| compound | case | theory | remark | core-level O 1s binding-energy shift (relative to its element's mean in the defect-free film) [eV] |
|---|---|---|---|---|
| low-density non-crystalline InGaZnO4 (mass density 5.24 g/cm³) | O atom (neighbours Ga at 1.84 Å (which has 4 O), Zn at 1.91 Å (4 O), Zn at 1.97 Å (5 O), In at 2.63 Å (4 O); H at 2.05 Å; 2.05 Å from the defect) at an O vacancy holding one H (charge -1; as H on metal; the missing O was bonded to 1 In, 2 Ga and 1 Zn; nearest metals Zn at 1.6 Å, In at 2.0 Å, Ga at 2.3 Å, In at 3.2 Å and Ga at 3.4 Å) | LAK ΔSCF on r²SCAN geometries | not checked against measurements; a learned potential made the glass; it may ionize in a larger cell; metals trap two of the electrons, and in HSE06 such forms are almost never as stable as charge +1; without the cell's charged background, about 0.2 eV higher per unit of positive charge | -0.52 |